| Crystal | Space group | Case | Method | Remark | Result |
|---|---|---|---|---|---|
| Mg2Ru2P | #127 | - | PBEsol | - | computed VBM–CBM gap 0.0 eV |
| Co3RhPt2Al8 | #8 | - | HSE06 | - | computed VBM–CBM gap 0.0 eV |
| rhombohedral ScF3 | #167 | neutral Sc vacancy (VSc), 32-atom simulation cell | MS1 | - | cell spin magnetic moment 3.001 μB; maximum atom-resolved spin moment 0.855 μB |
| Co2Al5 | #194 | neutral Al-on-Co antisite defect (AlCo) (6-fold site), 28-atom simulation cell | r2SCAN | - | density of states N(E) averaged over approximately EF ± 0.4 eV 0.305 states/eV per atom |
| NbPt4Pd2 | #12 | - | r2SCAN | - | computed VBM–CBM gap 0.0 eV |
| (1 0 0) ordered In0.8Al0.2N surface | #119 | 6.9 Å thick film | LDA | doubtful: the cells may differ in a second way, such as a distortion that only some of them made, so their differences needn't come from the stated change | ionization potential 5.5 eV |
| Sr3Ni3Ga4 | #160 | - | HSE06 | - | computed VBM–CBM gap 0.0 eV |
| AuCuIn4 | #123 | - | HSE12+SOC | - | density of states N(E) averaged over approximately EF ± 0.4 eV 0.299 states/eV per atom |
| Cu2Sb2S5 | - | Cd substituting for Sb (CdSb) in a sheet, substituted fraction x = 1/8 | HSE06 | doubtful | WF 6.2 eV |
| Y2Au4ZnGa3 | #21 | Ni substituting for Au (NiAu) (site 2 of 3), substituted fraction x = 1/12 | HSEsol | - | density of states N(E) averaged over approximately EF ± 0.4 eV 0.391 states/eV per atom |
| (0 0 1) BaCaSn surface | #62 | 4.8 Å thick film | HSE03 | - | computed VBM–CBM gap 0.6 eV |
| CuPS | #62 | - | PBEsol | - | mean atomic volume 17 Å^3/atom |